Calculated properties

compound & space group & system & functional & remark & result \\
\hline
wurtzite AlN with Sc on 27.1% of the cation sites & - & (0001) film at 0% biaxial strain, one quasi-random Al35Sc13N48 cell, uniform polarization reversal through the layered hexagonal structure & HSE06 on r²SCAN+rVV10 geometries & - & computed band gap (at the transition state) 2.77 eV \\
the aqueous cleavage of the Si-Si bond of SiH(SiH3)2-SiH3 (a cluster model of silicon) by HF2⁻ with NH4⁺ & - & 3 further explicit waters, etchant at 1 mol/L, its parts already together, associative path & ωB97M-V/SMD//B3LYP-D4 & this method missed its lab check & gas-phase electronic component of the free-energy barrier at 25 °C 79.5 kJ mol⁻¹; continuum solvation contribution to ΔG‡ at 25 °C -4.8 kJ mol⁻¹; ΔZPVE term in ΔG‡ (25 °C) -5.2 kJ mol⁻¹; thermal enthalpy component of the free energy barrier at 25 °C 0.4 kJ mol⁻¹; −TΔ‡S (25 °C) 53.0 kJ mol⁻¹ \\
amorphous mixed oxide of indium, gallium and zinc in the atomic proportions 3:1:2 & - & O atom (neighbours In at 2.08 Å (which has 4 O), In at 2.17 Å (5 O), In at 2.33 Å (6 O), In at 2.35 Å (5 O); 2.71 Å from the defect) at an O vacancy holding one H (charge +1; as H on metal; the missing O was bonded to 3 In and 1 Ga; nearest metals In at 2.0 Å, In at 2.2 Å, In at 2.3 Å, Ga at 2.8 Å and Zn at 3.2 Å) & r2SCAN & such values missed their lab check; a learned potential made the glass & NQCC C_Q for ¹⁷O 4.99 MHz; EFG asymmetry parameter η 0.29 \\
P segregated to the coincidence interface between Mo(110) and Si-terminated 3C-SiC(111) & - & on the most loosely packed Mo site, 0.84 nm²/solute, 6:5 matched surface cells, rotated 19.5°, SiC strained by 2.3%/0.2% & r2SCAN & not checked against measurements; an idealized interface, with no sites tried inside the SiC; the solute relaxes over 1 Å off that site & ΔE$_{seg}$ (bulk Mo substitutional reference, negative = exothermic segregation) -0.40 eV \\
the gas-phase dissociative electron attachment e⁻ + InBr3(OMe2) → InBr2(OMe2)⁻ + Br & - & - & ωB97M-V//ωB97X-D3(BJ) & not checked against measurements & thermochemical threshold E$_{th}$(0 K) 0.49 eV \\
the gas-phase reaction InH2(NMe2) → InH + HNMe2 & - & - & transition-state theory on CCSD(T)//PBE0-D3(BJ) & not checked against measurements & log10 of the high-pressure-limit rate constant in s⁻¹ at 200 °C -7.4; log10 of the high-pressure-limit rate constant in s⁻¹ at 300 °C -3.7; log10 of the high-pressure-limit rate constant in s⁻¹ at 400 °C -1.1 \\
O vacancy with 2 added H atoms near the amorphous HfO$_{2}$/amorphous InGaZn$_{4}$O$_{7}$ interface & - & depth in a-InGaZn$_{4}$O$_{7}$ = 0.6 Å, relative to interface 1 & r2SCAN & one site in one model; the passivant doesn't stay bonded at the defect; this method missed its lab check & length of the O-H bond, charge +4 0.971 Å; O-H stretch harmonic vibrational frequency in the +4 charge state 3634 cm^-1; anharmonic O–H stretch-mode frequency at charge state +4 3431 cm^-1; harmonic O-D stretch wavenumber at charge state +4 2646 cm^-1; anharmonic O-D stretch wavenumber at charge state +4 2538 cm^-1 \\
gas-phase dissociative electron attachment e⁻ + InH(NEt2) → In(NEt2) + H⁻ & - & - & PBE0-D3(BJ)//ωB97X-D3(BJ) & not checked against measurements & thermochemical threshold E$_{th}$(0 K) 0.43 eV \\
Cl-terminated Si(100)-(2×1) (one Cl per dimer atom) & - & surface Si atom (bonded to Cl and Si, and to 2 F of the adsorbate; level with the adsorbate-free surface's top heavy atom) beside reacted NF3 (split into N (on Si) and 3 × F (on Si)), adsorbed at a surface density of 0.85 × 10¹⁴ per cm² & r²SCAN+rVV10 & other products may be lower & interatomic distance between bonded Si and Cl atoms 2.02 Å; Si–Si bond length 2.36 Å; substrate–adsorbate bond distance d(Si–F) 1.58 Å \\
clean TiN(100) surface & - & 1,2,4-triazole adsorbed, in-plane cell area 1.16 nm² & transition-state theory on optB88-vdW//r²SCAN+rVV10 & not checked against measurements & activation energy for molecular desorption from the Arrhenius equation at 250 °C 1.00 eV; log10 of the rate constant for non-dissociative desorption in s⁻¹ at 150 °C 4.9; log10 of the rate constant for non-dissociative desorption in s⁻¹ at 250 °C 7.2; log10 of the rate constant for non-dissociative desorption in s⁻¹ at 350 °C 8.7; log10 of the rate constant for non-dissociative desorption in s⁻¹ at 450 °C 9.8 \\
indium phosphide & F$\bar{4}$3m, no. 216 & substitutional O on the P site at the (111) intrinsic stacking fault, net charge +1 e & PBEsol on rescaled r²SCAN geometries (VASP) & not checked against measurements; uncertain by about 0.005 eV from the potential step across the fault & dopant segregation energy at the site closest to the fault plane, taken from the side of the polar fault with the lower dopant energy, negative values meaning segregation is favored 0.004 eV; dopant segregation energy at the most favorable site near the fault, taken from the side of the polar fault with the lower dopant energy, negative values meaning segregation is favored -0.017 eV \\
unsupported (010) nanosheet comprising 6 cationic layers of orthorhombic Pca21-Hf$_{0.5}$Zr$_{0.5}$O$_{2}$ & - & polar axis: c, ordering: alternate Hf and Zr planes, adsorbate loading per face: 1 NH$_{3}$ per 27 Å² & one-shot HSE06 on r²SCAN+rVV10 orbitals and geometries & not checked against measurements & surface energy (mean of both faces, relative to the crystal and free NH3 at 0 K) 1.01 J m⁻²; total energy referenced to the bulk monoclinic (P21/c) crystal and isolated NH$_{3}$ molecules at T = 0 K 344.7 meV per cation; bulk energy of the parent phase with respect to monoclinic P21/c bulk 66.1 meV per cation; total-energy change on adsorption per NH$_{3}$ added to the pristine slab (negative if stabilizing) -1.367 eV \\
O solute at the Σ9 (221)[1$\bar{1}$0] STGB in bcc Mo & - & interstitial, 1.12 solute atoms/nm² & r²SCAN + Landauer transport & this method missed its lab check on pure metals' clean boundaries; may not be converged & additional specific resistance due to the solute 0.006 fΩ m²; area-normalized resistance 0.900 fΩ m²; electron reflection coefficient R (mean) 51.8 %; specific Landauer conductance (per unit area) 0.5763 ×10¹⁵ S/m² \\
wurtzite zinc oxide & P6$_{3}$mc, no. 186 & vacancy on the O sublattice paired with a S atom occupying an O lattice site, charge 0, atom: Zn with 2 O at 2.00 Å, 1 S at 2.27 Å and 2 Zn at 2.63 to 2.64 Å, 1.6 Å from the defect & r²SCAN ΔSCF & such values missed their lab check, which had only other elements & E$_{B}$(Zn 2p) − E$_{B}$(Zn 2p, perfect crystal) 0.55 eV; initial-state Zn 2p binding-energy shift with respect to the pristine crystal 1.50 eV; final-state contribution to the Zn 2p core-level shift relative to the perfect crystal -0.95 eV \\
K adatom on free-standing DV-graphene with 4 rim C atoms exchanged for O & - & relaxed adsorption geometry & r²SCAN+rVV10 & the spin state depends on the k-mesh & site-projected moment of K (Hirshfeld scheme) 0.00 Bohr magnetons; total magnetic moment 0 Bohr magnetons \\
amorphous mixed oxide of indium, gallium and zinc in the atomic proportions 2:3:1 & - & O atom (bonded to 2 In and 1 Ga; 3.60 Å from the defect) at an O vacancy (charge 0; the missing O was bonded to 1 In and 2 Ga; nearest metals Ga at 1.5 Å, Ga at 1.5 Å, In at 2.3 Å, Ga at 2.7 Å and Ga at 3.5 Å) & r2SCAN & not checked against measurements; a learned potential made the glass; with the core hole its sign may differ & O 1s binding energy shift in the initial-state approximation, relative to the O mean in the pristine film 0.32 eV; initial-state O 1s core-level shift (CLS) from the same atom's binding energy in the pristine structure 0.08 eV \\
prereaction complex for the addition MoO$_{2}$F$_{2}$(g) + CH$_{3}$OH(g) → Mo(OHCH$_{2}$O)(OH)F$_{2}$(g) & - & multiplicity = 1 & r²SCAN-D4//ωB97X-D3(BJ) & not checked against measurements & ΔH(298 K) relative to separated reactants -61.9 kJ mol⁻¹ \\
wurtzite AlN with 4.17% Mg and 4.17% Zr on the cation sublattice & - & zero external stress, random alloy modelled by one Al$_{44}$Mg$_{2}$Zr$_{2}$N$_{48}$ SQS & PBEsol & not checked against measurements & a 3.147 Å; c-axis lattice constant 4.999 Å \\
surface decomposition of SiHI* to SiI* + H* on the Si termination of Mo$_{5}$Si$_{3}$(110) & - & - & rev-vdW-DF2 & - & TS Si···H distance (bond cleavage) 1.86 Å; transition-state imaginary-mode wavenumber with immobile slab atoms, sign dropped 169 cm^-1; net Bader charge of the adsorbate at the transition state -0.26 e; ZPE difference between transition state and initial state -0.05 eV \\
Pca2_1 Hf$_{0.5}$Zr$_{0.5}$O$_{2}$:(Y,Ti) with 6.25% Y and 3.12% Ti on the cation sublattice and 1.56% charge-compensating V_O on the O sublattice & - & zero stress, single Zr$_{15}$Hf$_{14}$Y$_{2}$TiO$_{63}$ SQS, homogeneous polarization switching via Pbcm, O ions crossing the cation planes & r2SCAN & the same calculation in r2SCAN+rVV10 missed its lab check; real films switch at far lower fields & intrinsic coercive field from the maximum slope of the switching path, forward 16.0 MV/cm; homogeneous-switching coercive field from the path's steepest slope, backward 18.0 MV/cm \\
Si2N2O & Cmc21 & F on O's site next to a vacancy of Si, charge -2, spin 1/2, about C1 symmetry, nucleus: N with 2 Si at 1.68 Å, with the most spin & r²SCAN on HSE06 geometries & in a test radical the isotropic part was over 25% off the all-electron value & ¹⁴N isotropic hyperfine coupling constant 70.2 MHz; dipolar hyperfine coupling T of ¹⁴N (A∥ = A$_{iso}$ + 2T) 35.1 MHz \\
amorphous mixed oxide of indium, gallium and zinc in the atomic proportions 5:1:6 & - & Zn atom (bonded to 3 O; 2.76 Å from the defect) at an O vacancy holding two H (charge +2; as one H on metal and a hydroxyl; the missing O was bonded to 1 In and 3 Zn; nearest metals Zn at 1.8 Å, In at 2.0 Å, Zn at 2.4 Å, Zn at 2.4 Å and In at 3.6 Å) & HSE06 on r²SCAN geometries & such values missed their lab check; a learned potential made the glass; includes a lasting rearrangement of the glass & ⁶⁷Zn quadrupolar coupling constant C_Q 53.9 MHz \\
perovskite SrTiO$_{3}$ with 1 Bi_Sr and 1 Li_Sr substitutions in 8 formula units & - & stress-free P4mm structure, most stable ordering found, pseudocubic frame with a ≤ b ≤ c & PBEsol & the same calculation in r2SCAN+rVV10 missed its lab check; the cell is polar, so this may be a frozen ferroelectric's response; omits the quantum motion that keeps real SrTiO3 non-polar & ω$_{soft}$ (E ∥ a) 115 cm^-1; ω$_{soft}$ (E ∥ b) 115 cm^-1; soft-mode wavenumber along c 73 cm^-1; ratio of the soft-mode dielectric strength to the ionic permittivity along a 0.10; ratio of the soft-mode dielectric strength to the ionic permittivity along b 0.10; soft-mode share of the c-axis lattice permittivity 0.12 \\
an isolated pair of neutral Cu and Zr atoms & - & lowest electronic state found, the interaction energy over the bare nuclei's repulsion & scalar-relativistic r²SCAN & not checked against measurements; r2SCAN's free Zr atom has a configuration that isn't the lowest in CCSD(T) & Coulomb screening factor for atoms 1.5 Å apart 0.000897; Coulomb screening factor for atoms 1.6 Å apart 0.000553; Coulomb screening factor for atoms 1.8 Å apart 0.000134; Coulomb screening factor for atoms 2 Å apart -0.000106; Coulomb screening factor for atoms 2.2 Å apart -0.000238 \\
gaseous InMe(CF3)⁺ & - & singlet, cation of: methyl(trifluoromethyl)indium & ωB97X-D3(BJ) & - & minimum center–ligand bond length r(In–C) 2.086 Å; maximum centre-to-ligand In–C distance 2.189 Å; ∠C–In–C 180 ° \\
amorphous HfO$_{2}$ with 6.7 OH/nm² & - & tetrakis(tert-butoxo)hafnium adsorbed on a full inhibitor layer of ethanol (bound by EtOH + OH* → C2H5O* + H2O; 5.9 per nm²), in-plane cell area 1.19 nm² & HSE06-D3(BJ)//r²SCAN+rVV10 & not checked against measurements; crowded by its periodic images; one patch of a glass that a learned potential made & molecular adsorption energy (negative if bound) -1.10 eV \\
(Ta, N) co-substituted perovskite SrTiO$_{3}$ (1 Ta on Ti sites and 1 N on O sites per 8 formula units) & - & minimum-energy configuration among those sampled, fully optimized, P1 symmetry, a ≤ b ≤ c in pseudocubic notation, monodomain, clamped-cell response at 0 K & PBEsol & the same calculation in r2SCAN+rVV10 missed its lab check; seems to include a switch that may be irreversible; the cell is polar, so this may be a frozen ferroelectric's response; omits the quantum motion that keeps real SrTiO3 non-polar & relative permittivity ε$_{r}$ in the a direction from the D–E chord between ±1 MV/cm 218; induced dipole moment per unit volume along a at 1 MV/cm (stiffer bias polarity) 10.99 μC cm⁻²; energy storage density (ESD) at 1 MV/cm in the stiffer of the ±a directions 4.43 J/cm³; induced dipole moment per unit volume along a at 1 MV/cm (softer bias polarity) 27.52 μC cm⁻²; energy-storage density W at E = 1 MV/cm (E ∥ a, softer sense) 3.46 J/cm³ \\
adsorbed C$_{2}$H$_{2}$ on the hydroxylated ($\bar{1}$11) surface of monoclinic ZrO$_{2}$, with 4.5 bridging OH groups per nm² & - & coverage 0.75 × 10¹⁴ cm⁻², molecular state & rev-vdW-DF2//r²SCAN+rVV10 & not checked against measurements; a bond of the surface opens & adsorption energy (negative if bound) -0.52 eV \\
fifth transition state in the aqueous cleavage of the Si-N bond of Si(NH2)2F-NHSiH3 (a cluster model of silicon nitride) by H3PO4 & - & 6 further explicit waters, etchant at 1 mol/L, associative path; at this point: H transfer & B3LYP-D4/C-PCM & - & Si–N distance to the leaving group 1.945 Å; modulus of the imaginary frequency ω$_{i}$ 546 cm^-1 \\
AlBr$_{2}$Cl* dissociation to AlBrCl* + Br* on the Al$_{3}$Sc(111) surface exposing both Al and Sc & - & - & harmonic transition-state theory on optB88-vdW//rev-vdW-DF2 & the same calculation in rev-vdW-DF2 missed its lab check on barriers & log10 of the forward rate constant in s⁻¹ at 200 °C 11.1; log10 of the forward rate constant in s⁻¹ at 300 °C 11.4; log10 of the forward rate constant in s⁻¹ at 400 °C 11.5; log10 k$_{b}$ (s⁻¹ per site, unit coverages) at 300 °C 9.6; log10 of the reaction probability per incident gas molecule at 300 °C 0.0 \\
amorphous InGaZnO$_{4}$ quenched at 270 K/ps & - & O atom (neighbours Ga at 1.92 Å (which has 4 O), Zn at 2.03 Å (4 O), Zn at 2.07 Å (3 O), In at 2.12 Å (5 O); 2.48 Å from the defect) at an O vacancy (charge 0; the missing O was bonded to 2 In and 1 Zn; nearest metals Zn at 1.7 Å, In at 1.9 Å, In at 2.4 Å, Zn at 2.9 Å and Zn at 3.1 Å), convolved with a 1 eV broadening function, energies calibrated on the observed peak of ZnO & LAK with a full core hole on r²SCAN geometries & not checked against measurements; a learned potential made the glass & height of the only peak in the O K-edge absorption cross-section 1.07 Mb \\
parallel bilayer of MoSe2 with its upper layer shifted 1/6 of the cell's long diagonal from AbA AbA stacking & - & sites lettered from the bottom, anions in capitals, AbA BcB is at 1/3 & r²SCAN+rVV10 & not checked against measurements & relative energy with respect to AbA BcB stacking 45.16 meV per unit cell; d$_{int}$ (distance between the layers' facing atomic planes) 3.611 Å; potential step ΔV (upper minus lower vacuum) -8.1 mV \\